- Sn$_2$TiO$_4$ in P4$_2$/mbc, $\mathrm{Ta_{Ti}}$, site fraction 1/4: r2SCAN meta-GGA (remark: doubtful) total spin moment m$_s$ of the cell 1 μB
- HfS$_3$ in P2$_1$/m, $\mathrm{In_{S}}$ (site 1 of 3), with 4.17% indium: rVV10 calculated largest eigenvalue gap in the neighborhood of the Fermi level 0.210 eV, calculated electronic gap between occupied and empty levels 0.000 eV [measured: undoped HfS3 (ZrSe3 type, P21/m): optical gap = 2.8 eV (optical absorption)]
- FeSO$_4$F in C2/c, $\mathrm{Ti_{Fe}}$, site fraction 1/4: DD-RSH-CAM (remark: not the ground state) calculated largest eigenvalue gap in the neighborhood of the Fermi level 2.713 eV, total spin moment m$_s$ of the cell 14 μB, highest spin magnetic moment among all atomic sites 4.535 μB
- NbRuAu(100) in Cmcm, film thickness 9.2 Å: r²SCAN+SOC density of states within about 0.2 eV of the Fermi energy 0.775 states/eV per atom
- ZrTaSi(100) in P4/nmm, film thickness 3.8 Å: HISS (remark: doubtful: it includes the strain energy of another functional's geometry) specific surface energy 2.65 J/m^2
- α-AgGaO$_2$, $\mathrm{Al_{Ga}}$, site fraction 1/13: HSE06 hybrid DFT (remark: doubtful: it includes the strain energy of another functional's geometry) substitution energy E$_{sub}$ -2.90 eV
- Rb2VAs2 in Ibam, Bi substituting for V, 1 in 6: DFT-LDA (remark: doubtful: it includes the strain energy of another functional's geometry) substitution energy E$_{sub}$ 0.75 eV
- KCl$_2$ in C2/m: MACE-MPA-0 (machine-learned potential) average volume per atom 35.2 Å³ per atom
- Hf$_4$Ru$_7$Ge$_6$ in Im$\bar{3}$m, neutral $\mathrm{V_{Ru}}$ (12-fold site), 34-site supercell: r2SCAN meta-GGA average outward displacement of the defect's nearest neighbors -0.030 Å, largest host-atom relaxation distance 0.103 Å
- Ba$_6$Sc$_3$AlO$_{12}$ in Amm2: rigid-ion Morse (force field) average volume per atom 16.4 Å³ per atom
- RhCo$_3$ in Pm$\bar{3}$m, $\mathrm{Au_{Rh}}$, site fraction 1/8: HSE06 hybrid DFT (remark: doubtful) total spin moment m$_s$ of the cell 55.58 μB
- Cs$_2$MoOCl$_5$(100) in I4mm, film thickness 14.3 Å: HSE06 hybrid DFT specific surface energy 0.08 J/m^2
- ordered Cd$_{0.5}$Zn$_{0.5}$O in R3m: HSE06 hybrid DFT calculated largest eigenvalue gap in the neighborhood of the Fermi level 1.307 eV, calculated electronic gap between occupied and empty levels 1.307 eV
- Sr$_3$Sn$_2$O$_7$ in Cmcm, $\mathrm{S_{O}}$ (site 2 of 4), site fraction 1/14: r2SCAN meta-GGA unit-cell parameter a 20.45 Å, lattice constant b 5.954 Å, c-axis lattice parameter 5.966 Å, average distance from the impurity site to the 2 nearest atoms 2.366 Å, relative variation of the volume per atom 5.894 %
- Ti2TaNb3Mo10 in Pmmm: MACE-MPA-0 (machine-learned potential) G$_{VRH}$ 76.12 GPa, aggregate Young's modulus Y (VRH) 206.8 GPa, highest phonon frequency at q = 0 for the cell used in the calculation 255.8 cm-1, mixing enthalpy with respect to I4/mmm TiTa$_2$Mo$_5$ and I4/mmm TiNb$_2$Mo$_5$ 0.465 meV per atom, VRH Poisson's ratio 0.358, isotropic aggregate V$_P$ 5.996 km s⁻¹
- ordered AlAs$_{0.6}$Sb$_{0.4}$(11$\bar{2}$0) in R3m, film thickness 4.1 Å: HSE06 hybrid DFT specific surface energy 0.54 J/m^2
- TaRu$_3$B in Pm$\bar{3}$m, $\mathrm{W_{Ta}}$, site fraction 1/8: HSE06 hybrid DFT density of states within about 0.4 eV of the Fermi energy 0.213 states/eV per atom
- chalcopyrite CuInSe$_2$: sX-LDA calculated largest eigenvalue gap in the neighborhood of the Fermi level 0.890 eV, calculated electronic gap between occupied and empty levels 0.890 eV [measured: band gap = 1.04 eV (chalcopyrite)]
- Hf5Co4Pd in P4/mmm, (101) surface, 9.2 Å film: HSE06 hybrid DFT magnetic moment per atom 0.48 μB per atom
- Si3Ge2Sn in I-4m2, (100) surface, 8.0 Å film, hydrogen-capped: r2SCAN meta-GGA calculated direct band gap 0.992 eV
- CrNi$_2$(001) in I4/mmm, film thickness 16.0 Å: r2SCAN meta-GGA average distance from each atom to its closest neighbor 2.431 Å, film thickness (nucleus to nucleus) 14.13 Å, smallest interatomic separation 2.422 Å
- GdCu in Pm-3m, (110) surface, 14.6 Å film: DFT (PBEsol) specific surface energy 1.07 J/m^2
- orthorhombic Cu2GeSe3 in Imm2, P substituting for Se (next to 3 Cu and 1 Ge), 1 in 15: DFT (PBEsol) (remark: doubtful: it relaxed to a cell whose proportions differ from the given one's by over 8%) substitution energy E$_{sub}$ 0.52 eV
- InCrS3 in Cmc21, sheet, 1 layer: HSE06 hybrid DFT calculated energy band gap 2.19 eV